Computed values

| Compound | Space group | System | Method | Remark | Result |
|---|---|---|---|---|---|
| In3AlP2As2 | Pmm2, orthorhombic | +1.5% biaxial strain in the (001) plane | PET-OMat-S (machine-learned potential) | - | strain energy 3.001 meV per atom; average in-plane stress (tensile positive) 1.201 GPa |
| SrHfSb2Te2 | P4mm, tetragonal | -2.25% biaxial strain in the (100) plane, other dimensions held | PBEsol | - | strain energy 11.46 meV per atom; average in-plane stress (tensile positive) -3.114 GPa |
| Co4GeSi3 | R3, rhombohedral | +3% biaxial strain in the (10-10) plane, other dimensions held | GFN1-xTB (tight binding) | - | strain energy 24.52 meV per atom; average in-plane stress (tensile positive) 10.32 GPa |
| SrPbGeO4 | P212121 | +2.25% biaxial strain in the (010) plane, other dimensions held | PET-MAD-S 1.6 (machine-learned potential) | - | strain energy 7.725 meV per atom; average in-plane stress (tensile positive) 3.305 GPa |
| GeSi2N4 | Cc, monoclinic | -0.8% uniaxial strain along [010] | GFN1-xTB (tight binding) | - | strain energy 0.510 meV per atom; uniaxial stress (+ tensile, − compressive) -1.879 GPa |
| RuCo | R-3m | +3.6% shear strain between [11-20] and [1-100] | SevenNet-l3i5 (machine-learned potential) | not the ground state | strain energy 4.858 meV per atom; shear stress τ 3.449 GPa |
| Ba2LaTaO6 | R-3, rhombohedral | -2.25% uniaxial strain along [0001] | PET-OMAD-S (machine-learned potential) | - | strain energy 3.291 meV per atom; uniaxial stress (+ tensile, − compressive) -2.992 GPa |
| La2Pt3Pd3 | P-4m2, tetragonal | +2% biaxial strain in the (100) plane, other dimensions held | PBEsol | - | strain energy 13.89 meV per atom; average in-plane stress (tensile positive) 5.733 GPa |
| Cd5S3Se2 | R3m | +2% biaxial strain in the (0001) plane | PET-OMAD-S+D3(BJ) (machine-learned potential) | - | strain energy 5.603 meV per atom; average in-plane stress (tensile positive) 1.788 GPa |
| In3GaAs2Sb2 | P-4m2, tetragonal | +1.5% biaxial strain in the (001) plane | PBE | - | strain energy 2.688 meV per atom; average in-plane stress (tensile positive) 0.882 GPa |
| lanthanum scandate | P63/mmc, hexagonal | +3% uniaxial strain along [0001], other dimensions held | MACE-MPA-0 (machine-learned potential) | - | strain energy 8.276 meV per atom; uniaxial stress (+ tensile, − compressive) 5.553 GPa |
| CdZnW2O8 | P2 | +3% biaxial strain in the (010) plane | PBEsol | - | strain energy 13.68 meV per atom; average in-plane stress (tensile positive) 6.247 GPa |
| ZrTi3N4 | Cmmm | +2% uniaxial strain along [100] | CHGNet 0.3.0 (machine-learned potential) | - | strain energy 2.038 meV per atom; uniaxial stress (+ tensile, − compressive) 3.285 GPa |
| vacancy-ordered double perovskite cesium hexachloroplumbate(IV) | - | +2.25% uniaxial strain along [111], other dimensions held | PBE | - | strain energy 0.445 meV per atom; uniaxial stress (+ tensile, − compressive) 0.297 GPa |
| In3Al5N8 | P3m1, trigonal | +3% uniaxial strain along [0001] | PBEsol | - | strain energy 9.629 meV per atom; uniaxial stress (+ tensile, − compressive) 8.639 GPa |
| Fe9Co7 | Pm-3m, cubic | -2.4% uniaxial strain along [110], other dimensions held | PBE | doubtful | strain energy 7.851 meV per atom |
| In2GaP2Bi | P3m1 | -1.5% biaxial strain in the (0001) plane | SevenNet-l3i5 (machine-learned potential) | - | strain energy 3.666 meV per atom; average in-plane stress (tensile positive) -1.416 GPa |
| Fe3NiB4 | Cm, monoclinic | +1% uniaxial strain along [100] | MACE-MPA-0 (machine-learned potential) | - | strain energy 0.536 meV per atom; uniaxial stress (+ tensile, − compressive) 2.221 GPa |
| B-Ta2O5 | C2/c | +2.4% biaxial strain in the (001) plane | SevenNet-0 (machine-learned potential) | - | strain energy 9.933 meV per atom; average in-plane stress (tensile positive) 5.294 GPa |
| Bi3SbTe6 | R3m, rhombohedral | -1.6% biaxial strain in the (0001) plane | PBE+D3(BJ) | - | strain energy 3.551 meV per atom; average in-plane stress (tensile positive) -1.089 GPa |
| CsCaI2Br | Pmmm, orthorhombic | -1% biaxial strain in the (001) plane | RPBE | - | strain energy 0.904 meV per atom; average in-plane stress (tensile positive) -0.292 GPa |
| MgCaO2 | R-3m, rhombohedral | +1% biaxial strain in the (11-20) plane | rigid-ion Morse (force field) | - | strain energy 1.635 meV per atom; average in-plane stress (tensile positive) 2.247 GPa |
| Ge3As4 | I-43d | -0.8% biaxial strain in the (001) plane | r2SCAN | - | strain energy 0.441 meV per atom; average in-plane stress (tensile positive) -0.370 GPa |
| ilmenite TiFeO3 | R-3, rhombohedral | +1% biaxial strain in the (0001) plane | PET-OMat-S (machine-learned potential) | - | strain energy 2.179 meV per atom; average in-plane stress (tensile positive) 3.178 GPa |